Simulation summary

Calculations on Pb2Cd2Se3S (I4/mmm, no. 139) with PBE (remark: doubtful: it includes the strain energy of another functional's geometry) yield a mixing enthalpy with respect to P4/mmm PbCdS2 and P4/mmm PbCdSe2 of -0.636 meV/atom. With PBE, we obtain for CdMn3Te4 (P-3m1, no. 164) (remark: not the ground state; without LO-TO splitting) a highest Γ-point phonon frequency of 160 cm-1. Calculations on ScGe2SbTe5 (P3m1, no. 156) with PBEsol yield a calculated largest eigenvalue gap in the neighborhood of the Fermi level of 0.239 eV and a calculated E_gap (HOMO-LUMO) of 0.239 eV. Calculations on Zr5Be (R32, no. 155) with PET-OMAD-S (machine-learned potential) yield a ΔEf of 0.06 eV per atom. With PBE, we obtain for the (010) surface of In6P5As (Cm) (6.3 Å film) an ionization potential of 5.20 eV. With optB88-vdW, we obtain for PtCuAl4 (R-3m, no. 166) (remark: doubtful: it includes the strain energy of another functional's geometry) a ΔEf of -0.60 eV per atom. Calculations on the neutral point defect V_Co in CoNi (R-3m, no. 166) (32-atom cell, Co-rich) with PBEsol yield a defect formation enthalpy ΔHf of 1.80 eV. With WC, we obtain for the PdNi3 (1 1 0) surface (Pmmm, no. 47) (6.2 Å film) a workfunction of 5.00 eV. With revPBE, we obtain for the (100) surface of NaZnP (P4/nmm) (12.0 Å film) a calculated bandgap of 0.89 eV. Calculations on the GeSi3 (1 0 0) surface (C2/m, no. 12) (19.0 Å film, hydrogen-capped) with PBEsol yield a nucleus-to-nucleus film thickness excluding hydrogen atoms of 16.58 angstrom and a closest contact distance among atoms other than hydrogen of 2.344 angstrom. With PBE, we obtain for the BaSeS (0 1 0) surface (Cc, no. 9) (4.9 Å film) an electron affinity (EA) of 3.55 eV. With PET-OMat-S (machine-learned potential), we obtain for Hf5Zr2N7 (R-3m, no. 166) a ΔEf of -1.82 eV per atom. With PBE, we obtain for a neutral Sb-on-In antisite in Mg4InSb (R-3m) (24-atom cell) a density of states N(E) averaged over approximately EF ± 0.4 eV of 0.280 states/eV per atom. When the (110) surface of InP (F-43m) is measured, the surface energy is 0.86 J/m² (single crystal, (110) face, indentation bend fracture). With PBE, we obtain for the (110) surface of zinc-blende InP (F-43m) (10.4 Å film) (remark: doubtful: it includes the strain energy of another functional's geometry) an E_surf of 0.59 J m⁻². With vdW-DF-C09, we obtain for the neutral point defect V_Zn in MgZnO2 (R-3m, no. 166) (32-atom cell) a net spin magnetic moment per cell of 1.979 μB and a maximum local spin moment of 0.287 μB. Calculations on a 2D sheet of In2TeSe (Cm, no. 8) (2 layers) with HSE06@PBE yield a calculated bandgap of 1.54 eV. Measurements on TiO2 (brookite, Pbca) find a mean surface energy of 1 J/m² (calorimetry). With PET-OMAD-S (machine-learned potential), we obtain for the (0 1 0) surface plane of brookite (TiO2) (4.6 Å film) an E_surf of 0.76 J m⁻². With WC, we obtain for Pd3PtGe4 (Pm, no. 6) (remark: doubtful: it includes the strain energy of another functional's geometry) a mixing enthalpy with respect to Pnma PtGe and Pnma PdGe of -7.663 meV/atom. Calculations on a 2D sheet of Sb2Te3 (Pnma, no. 62) (1 layer) with r2SCAN+D3(BJ) yield an electron affinity (EA) of 3.97 eV. With r2SCAN, we obtain for Cs2Mg2Br2ClI3 (Pm, no. 6) a calculated bandgap of 4.38 eV. With PW91, we obtain for the Cu2SnS3 (0 1 0) surface (Cc, no. 9) (17.5 Å film) (remark: doubtful: it includes the strain energy of another functional's geometry) an E_surf of 0.48 J m⁻². Calculations on the Y2Sc2InN5 (1 1 0) surface (I4mm, no. 107) (7.0 Å film) with PBEsol yield an electron affinity (EA) of 2.59 eV. With LDA, we obtain for the Al2SeS (1 0 0) surface (Pmn2_1, no. 31) (9.4 Å film) (remark: doubtful: it includes the strain energy of another functional's geometry) an E_surf of 0.73 J m⁻². With rSCAN, we obtain for the orthorhombic CaCl2 (0 0 1) surface (Pnnm, no. 58) (6.2 Å film) (remark: doubtful: it includes the strain energy of another functional's geometry) an E_surf of 0.48 J m⁻².